DFT results

Hf₄CuGaC₂ in P-6m2, Li atom occupying a Cu lattice site (Li_{Cu}), sublattice concentration 1/4 / r²SCAN+rVV10 / D(E) averaged from about 0.4 eV below to about 0.4 eV above EF: 0.463 states/eV per atom
ZrTiV2N4 in R-3m / r²SCAN+D3(BJ) / D(E) averaged from about 0.4 eV below to about 0.4 eV above EF: 0.622 states/eV per atom
Ti₂V₂C₃N in R-3m, neutral N self-interstitial (Nᵢ), supercell size: 32 atoms / PBEsol / D(E) averaged from about 0.4 eV below to about 0.4 eV above EF: 0.385 states/eV per atom
MgNi₂O₄ in C2/m, neutral Ni vacancy defect (Vac_{Ni}) (site 2 of 3), supercell size: 28 atoms / HSE06 / D(E) averaged from about 0.4 eV below to about 0.4 eV above EF: 0.001 states/eV per atom / net spin magnetisation per cell: 4 μ_B / maximum spin magnetic moment on a single atom: 1.702 μ_B
V₄NiGaC₂ in P-6m2, Si atom occupying a Ga lattice site (Si_{Ga}), sublattice concentration 1/4 / PBEsol / D(E) averaged from about 0.4 eV below to about 0.4 eV above EF: 0.626 states/eV per atom
LaRuPbSi in P2₁/m / r²SCAN+rVV10 / D(E) averaged from about 0.4 eV below to about 0.4 eV above EF: 0.413 states/eV per atom
SrMg₄In₈ in C2/m, neutral Mg self-interstitial (Mgᵢ), supercell size: 26 atoms / r²SCAN+rVV10 / D(E) averaged from about 0.4 eV below to about 0.4 eV above EF: 0.401 states/eV per atom
Ta4AlC3 in P63/mmc, Ru substituting for Ta (6-fold site), 12.5% Ru / WC / D(E) averaged from about 0.4 eV below to about 0.4 eV above EF: 0.358 states/eV per atom